Computed values

1. single Ti adatom at a close-packed step of Mo(110): PBEsol (remark: the same calculation in r2SCAN+rVV10 missed its lab check on metal adatoms) adsorption energy at the step's foot, from the free atom (negative if bound) -6.459 eV
2. clean (110) facet of W, reaction Hf(NEtMe)4 → C12H31HfN4* + H* (by C-H scission; Hf(NEtMe)4 = tetrakis(ethylmethylamido)hafnium) at a full inhibitor layer of pyridine (bound by pyridine → C5H4N* + ½ H2; 4.7 per nm²), 1.48 nm² supercell: r²SCAN+rVV10 (remark: an unconfirmed saddle; the inhibitors move aside, over an unknown barrier) reacting C-H distance at the transition state 1.56 Å, reacting H-W distance at the transition state 1.84 Å, reacting C-W distance at the transition state 2.47 Å
3. CO₂ adsorbed on the Ru(101̄5) surface: r²SCAN+rVV10//rev-vdW-DF2 (remark: the same calculation in rev-vdW-DF2 missed its lab check on binding energies) harmonic free energy of adsorption at 10 Pa (200 °C) -0.32 eV, harmonic free energy of adsorption at 10 Pa (300 °C) -0.07 eV, harmonic free energy of adsorption at 10 Pa (400 °C) 0.17 eV
4. C substituting for Si at the Σ11 (113)[11̄0] symmetric tilt grain boundary in fluorite CoSi₂, segregant areal density 1.07 nm^-2: RPBE (remark: not checked against measurements) segregation energy from the same sort of site in bulk CoSi2 (negative if bound) (most stable site) -1.18 eV
5. the reaction cyclo[CH(O)CHCHCHCHCH]* + O* → cyclo[CCHCH(O)CHCHCH]* + OH* on Rh(211): harmonic transition-state theory on r²SCAN+rVV10//rev-vdW-DF2 (remark: the same calculation in rev-vdW-DF2 missed its lab check on barriers; a lower minimum lies just before the saddle; the slab's lower magnetic state isn't used) log10 of the forward rate constant in s⁻¹ (200 °C, per site at unit coverages) 3.8, log10 of the forward rate constant in s⁻¹ (300 °C, per site at unit coverages) 5.4, log10 of the forward rate constant in s⁻¹ (400 °C, per site at unit coverages) 6.5
6. gaseous SiF2ClBr, name: bromochlorodifluorosilane: ωB97X-D3(BJ) Si-F distance (center to ligand) 1.576 Å, Si-Cl distance 2.008 Å, Si-Br distance 2.165 Å, Br-Si-Cl angle 112 degrees, Br-Si-F angle 109 degrees, Cl-Si-F angle 109 degrees
7. hydrogen-terminated 4H-SiC(0001) surface with one H bonded to each topmost Si, reaction Si-H* + MoO2Cl2 → Si-Cl* + MoHO2Cl, 0.98 nm² supercell: optB88-vdW//r²SCAN+rVV10 (remark: not checked against measurements; on the hexagonally stacked one of this polytype's two terraces) reaction energy (from the separated reactants to the adsorbed products) 0.08 eV, reaction energy (from the separated reactants to the separated products) 0.40 eV, desorption energy of the gaseous product 0.32 eV
8. thiophene adsorbed on TiN(111), with a full layer of NH in the places of the next N, 1.08 intact molecules per nm²: r²SCAN+rVV10 (remark: an idealized termination) deformation energy of the surface 0.01 eV, deformation energy of the adsorbate 0.00 eV, interaction energy of the deformed adsorbate and surface -0.43 eV, nonlocal dispersion term of the adsorption energy -0.31 eV
9. amorphous In-Zn mixed oxide with a molar In-to-Zn ratio of 1:2, O atom (bonded to 2 In and 2 Zn; 3.41 Å from the defect) at an O vacancy (charge +2; the missing O was bonded to 4 In; nearest metals In at 2.1 Å, In at 2.2 Å, In at 2.4 Å, In at 2.8 Å and Zn at 3.0 Å): r2SCAN (remark: such values missed their lab check; a learned potential made the glass; includes a lasting rearrangement of the glass) quadrupole coupling C_Q of ¹⁷O 2.26 MHz, field-gradient asymmetry η 0.39
10. amorphous In-Ga-Zn oxide (In:Ga:Zn = 4:1:1), In atom (bonded to 6 O at 2.11 to 2.32 Å), defect-free, quenched sample 3: r2SCAN (remark: such values missed their lab check, which had only other elements; a learned potential made the glass) quadrupole coupling C_Q of ¹¹⁵In -214 MHz, field-gradient asymmetry η 0.67
11. gas-phase electron-impact dissociative ionization e + FeF₂(CO)₂ → FeF(CO)₂⁺ + F + 2e: r²SCAN-D4//ωB97X-D3(BJ) (remark: not checked against measurements) thermochemical threshold energy at 0 K 12.37 eV
12. the aqueous half-reaction [SbF2(OH)4]⁻ + 2 H⁺ + 2 e⁻ ⇌ [SbF2(OH)2]⁻ + 2 H2O: PBE0-D3(BJ)/SMD//B3LYP-D4 with no outer waters (remark: the same calculation in ωB97M-V/SMD missed its lab check; the method's mean absolute error on like measurements is 0.38 V) standard reduction potential vs SHE 0.56 V
13. the gas-phase reaction Ta(CH2Ph)Cl4 → TaCl4 + CH2Ph: ωB97M(2)//PBE0-D3(BJ) bond dissociation enthalpy at 298 K 205.1 kJ/mol
14. amorphous In₂O₃ (a-In₂O₃), In atom (neighbours O at 2.09, 2.12, 2.20 and 2.20 Å; H at 1.73 Å; nearest metal In at 3.07 Å; 1.73 Å from the defect) at interstitial H (charge -1; as H on metal; nearest metals In at 1.7 Å, In at 2.0 Å, In at 3.0 Å, In at 3.1 Å and In at 3.1 Å): r²SCAN ΔSCF (remark: not checked against measurements; a learned potential made the glass; usually not the lowest form at this charge; includes a lasting rearrangement of the glass; without the cell's charged background, about 0.2 eV higher per unit of positive charge) core-level In 3d binding-energy shift (relative to its element's mean in the defect-free film) 0.23 eV
15. bare Cu(111), N atom (in N2; bonded to N, and to Cu of the surface) of reacted N2O (split into N2 (on Cu) and O (on Cu)), coverage 1.14 per nm²: r²SCAN ΔSCF on r²SCAN+rVV10 geometries (remark: not checked against measurements; other products may be lower) core-level N 1s binding-energy shift (relative to N bonded to N and O in gaseous N2O, after adding the adsorbate-free surface's work function) -7.07 eV, initial-state part of the N 1s shift (relative to N bonded to N and O in gaseous N2O, after adding the adsorbate-free surface's work function) -2.34 eV, final-state (screening) part of the N 1s shift (relative to N bonded to N and O in gaseous N2O, after adding the adsorbate-free surface's work function) -4.73 eV
16. low-density amorphous InGaZnO₄ (5.53 g/cm³) containing one interstitial O₂ molecule, charge -1, as a superoxide ion, with O bonded to Ga at 2.13 Å, and O bonded to In at 2.33 Å: r2SCAN (remark: a learned potential made the glass) O-O bond length 1.320 Å, highest harmonic wavenumber of the defect's atoms, with the host held 1192 cm-1, mean Bader charge of that O -0.38 e